Simulation summary

formula; space group; method; result
tetragonal Na2CuSiS4; I-4; r2SCAN shifted to the HSE06 gap; "refractive index at 589 nm (across c) 2.88; refractive index at 589 nm (along c) 1.77"
orthorhombic BaLaCrTiO6; Pmma; r2SCAN+U shifted to the HSE06 gap; "refractive index at 589 nm (along a) 2.36; refractive index at 589 nm (along b) 2.34; refractive index at 589 nm (along c) 2.38"